Simulation summary

rev-vdW-DF2 predicts that a sheet of 2H-MoTe2 (P63/mmc) (3 layers) (remark: doubtful: two programs disagree under rev-vdW-DF2) has a hole mass (harmonic mean over directions) of 1.669 m_e. mBJ gives triclinic ordered Zn₀.₇₅Cd₀.₂₅Ge₀.₅Si₀.₅O₃ (P1) a hole mass (harmonic mean over directions) of 2.411 m_e. AM05 gives a sheet of HfSnMoS6 (remark: doubtful: the gap is so narrow that the bands may be inverted) a hole mass (harmonic mean over directions) of 0.318 m_e. GLLB-SC gives a sheet of TiSn2S6 (C2/m) (1 layer) a hole mass (harmonic mean over directions) of 0.378 m_e. DFT (r2SCAN) gives a sheet of SnO (remark: doubtful: it relaxed to a cell whose proportions differ from the given one's by over 8%) a hole mass (harmonic mean over directions) of 1.055 m_e. PBE+D3(BJ) predicts that SnGeS2Se2 (Pm) (remark: doubtful: the gap is so narrow that the bands may be inverted) has a hole mass (harmonic mean over directions) of 0.578 m_e. PBE+D3(BJ) predicts that monoclinic S2 Se4 Sn3 (C2/m) has a hole mass (harmonic mean over directions) of 0.607 m_e. DFT (PBEsol) gives SrTe2O6 (Cmcm) (remark: doubtful) a hole mass (harmonic mean over directions) of 2.466 m_e. PBE+D3(BJ) predicts that triclinic Br2 Cl6 Ta1 Y1 (P1) (remark: doubtful) has a hole mass (harmonic mean over directions) of 2.358 m_e. r²SCAN+D3(BJ) predicts that a sheet of orthorhombic Cl1 Ga1 Te1 (Pnnm) (2 ML) has a hole mass (harmonic mean over directions) of 0.323 m_e. DFT (PBEsol) gives rhombohedral ordered Cd₀.₅Zn₀.₅Te₀.₂₅Se₀.₇₅ (R3m) a hole mass (harmonic mean over directions) of 0.171 m_e. DFT (PBEsol) gives KRbTa2O6 (C2/m) (remark: doubtful) a hole mass (harmonic mean over directions) of 5.234 m_e. DFT (PBE) predicts that monoclinic As3 Ga4 In2 P3 (Cm) (remark: doubtful: the gap is so narrow that the bands may be inverted) has a hole mass (harmonic mean over directions) of 0.062 m_e. DFT (PBE) predicts that La4ScAlLu2O12 (Cm) (remark: doubtful) has a hole mass (harmonic mean over directions) of 3.443 m_e. AM05 predicts that rhombohedral Ge1 Mg2 O6 Ti1 (R3) has a hole mass (harmonic mean over directions) of 1.618 m_e. DFT (PBEsol) gives Hf2GeSi3N8 (Pm) (remark: doubtful) a hole mass (harmonic mean over directions) of 1.521 m_e. rVV10 gives a sheet of BiTeI (P63mc) (4 layers) a hole mass (harmonic mean over directions) of 0.929 m_e. DFT (PBE) predicts that MgZnSiO4 (Imma) has a hole mass (harmonic mean over directions) of 1.168 m_e, a shear modulus (Hill average) of 91.82 GPa, a Young's modulus (Hill average) of 235.2 GPa, a Poisson's ratio (Hill average) of 0.281, a longitudinal speed of sound in a polycrystal of 8.293 km/s and a transverse speed of sound in a polycrystal of 4.580 km/s. DFT (PBE) predicts that monoclinic ordered PbS₀.₄Se₀.₆ (C2/m) (remark: doubtful) has a hole mass (harmonic mean over directions) of 0.139 m_e. DFT (r2SCAN) predicts that Na3AgGe2S6 (P1) (remark: doubtful) has a hole mass (harmonic mean over directions) of 1.386 m_e. DFT (PBEsol) predicts that rhombohedral ordered In₀.₅GaAl₀.₅O₃ (R3) (remark: doubtful) has a hole mass (harmonic mean over directions) of 1.447 m_e. PBE+D3(BJ) gives a sheet of rhombohedral indium(II) telluride (InTe) (R3m) (2 ML) a hole mass (harmonic mean over directions) of 1.342 m_e. WC gives trigonal Hf1 O9 Sr3 Ti2 (P3̄m1) a hole mass (harmonic mean over directions) of 1.153 m_e. mBJ predicts that In2Ga3AlN6 (Pm) (remark: doubtful) has a hole mass (harmonic mean over directions) of 0.577 m_e. LAK gives monoclinic ordered W₀.₂₅Mo₀.₇₅Te₀.₇₅S₀.₅Se₀.₇₅ (Pm) (remark: doubtful) a hole mass (harmonic mean over directions) of 1.134 m_e. DFT (PBEsol) gives Al7InP4As2Sb2 (Cm) a hole mass (harmonic mean over directions) of 0.260 m_e and an energy of mixing from In4P2AsSb and Al4P2AsSb in the Pm structure of 4.453 meV/atom. GLLB-SC predicts that trigonal ordered Hf₀.₇₅Zr₀.₂₅S₂ (P3̄m1) has a hole mass (harmonic mean over directions) of 0.724 m_e. PW91 gives monoclinic ordered In₀.₄Ga₀.₂Al₀.₄As (Cm) a hole mass (harmonic mean over directions) of 0.124 m_e. DFT (PBE) gives a sheet of monoclinic ordered Sn₀.₅Ge₀.₅Se₀.₅Te₀.₅ (Pm) (1 ML) a hole mass (harmonic mean over directions) of 0.138 m_e. DFT (PBE) predicts that monoclinic ordered In₀.₅Al₁.₅BP₃ (Cm) has a hole mass (harmonic mean over directions) of 0.390 m_e. PBE+D3(BJ) gives monoclinic Mg1 N6 Si3 Zn2 (Cm) (remark: doubtful) a hole mass (harmonic mean over directions) of 0.698 m_e. PBE+D3(BJ) predicts that monoclinic S8 Sn3 Zr1 (P2/m) has a hole mass (harmonic mean over directions) of 0.474 m_e.